Calculations on a neutral Liᵢ center in In8 P5 Sb3 (Cm) (relative to the pure elements, supercell of 32 atoms) with PBEsol (remark: doubtful) yield a defect formation energy of -0.37 eV. Calculations on a neutral Ti_{Au} center in Au1 Pt1 Ti1 (I4mm) (relative to the pure elements, supercell of 27 atoms) with SevenNet-0 (machine-learned potential) yield a defect formation energy of -0.02 eV. Calculations on a neutral Va_{Sr} center (14-fold site) in Ge2 In1 Sr5 (Fmmm) (relative to the pure elements, supercell of 32 atoms) with r2SCAN+D3(BJ)-ATM yield a defect formation energy of 1.67 eV. With HSE06, we obtain for a neutral O vacancy in Ba2ScBiO6 (R-3) (30-atom cell, from the pure elements) (remark: doubtful: it includes the strain energy of another functional's geometry) a defect formation energy of 2.13 eV. With r2SCAN+SOC, we obtain for a neutral Va_{Zr} center in a sheet of Se6 Ta1 Zr2 (relative to the pure elements, supercell of 36 atoms) (remark: doubtful: it includes the strain energy of another functional's geometry) a defect formation energy of 4.21 eV. Calculations on a neutral Va_{Mg} center in Mg6 Ni1 O8 (Fm3̄m) (relative to the pure elements, supercell of 30 atoms) with PBEsol yield a defect formation energy of 8.45 eV. With PET-OMAD-S (machine-learned potential), we obtain for a neutral Te_{Sb} center in Sb3 Sn1 Te4 Y8 (R3̄m) (relative to the pure elements, supercell of 32 atoms) a defect formation energy of -0.37 eV. With HSE06, we obtain for a neutral Li interstitial in Ge2Si3 (I41) (40-atom cell, Ge-rich) (remark: doubtful: it includes the strain energy of another functional's geometry) a defect formation energy of 0.55 eV. Calculations on a neutral P vacancy (site 2 of 2) in Sr8AsP5 (I-4) (28-atom cell, from the pure elements) with LDA (remark: doubtful: it includes the strain energy of another functional's geometry) yield a defect formation energy of 0.12 eV. With r2SCAN+rVV10, we obtain for a neutral Va_{Ga} center (next to 1 As, 2 P and 1 Sb) in As1 Ga8 P6 Sb1 (Amm2) (relative to the pure elements, supercell of 32 atoms) a defect formation energy of 2.97 eV. With PBEsol, we obtain for a neutral Bᵢ center in Bi1 Se5 Y6 (C2/m) (relative to the pure elements, supercell of 36 atoms) a defect formation energy of 2.80 eV. Calculations on a neutral Tl vacancy in CaTl3 (Pm-3m) (32-atom cell, Ca-rich) with SG4 (remark: doubtful: it includes the strain energy of another functional's geometry) yield a defect formation energy of 0.58 eV. With PET-OMat-S+D3(BJ) (machine-learned potential), we obtain for a neutral Va_{Sb} center in Br1 Sb1 Sr2 (R3̄m) (relative to the pure elements, supercell of 28 atoms) a defect formation energy of 3.23 eV. Calculations on a neutral S-on-Sn antisite in VSn3S8 (R-3m) (24-atom cell, from the pure elements) with PBEsol yield a defect formation energy of 2.04 eV. With PET-OMat-S (machine-learned potential), we obtain for a neutral Zn interstitial in MgZn2SeTe2 (P3m1) (24-atom cell, from the pure elements) a defect formation energy of 1.78 eV. With LDA, we obtain for a neutral As_{Al} center (next to 1 As and 3 P) in Al3 As4 Ga4 P3 (Cm) (relative to the pure elements, supercell of 28 atoms) (remark: doubtful: it includes the strain energy of another functional's geometry) a defect formation energy of 2.50 eV.